According to HSE06, tetragonal Sn2Cs3I2Br5 (No. 139) has a calculated band-gap energy of 1.33 eV.
At the r2SCAN level, orthorhombic La2TlSbO7 (No. 74) shows a calculated band-gap energy of 1.93 eV.
According to HSE06, Tl3BiPu2Se6 (C2/m) has a calculated band-gap energy of 1.45 eV.
At the r2SCAN+rVV10 level, monoclinic PaNdSr2S6 (No. 14) (remark: 4f levels left out) shows a calculated band-gap energy of 2.24 eV.
At the HSE06 level, rhombohedral SnCdNa2Br6 (No. 146) shows a calculated band-gap energy of 3.06 eV.
According to HSE06, W3MoTe4Se4 (P3m1) has a calculated band-gap energy of 0.90 eV.
According to r2SCAN, cubic FeLa3Ca (No. 221) has a calculated band-gap energy of 0.00 eV.
According to r2SCAN, tetragonal Pd3SrP (No. 99) has a calculated band-gap energy of 0.00 eV.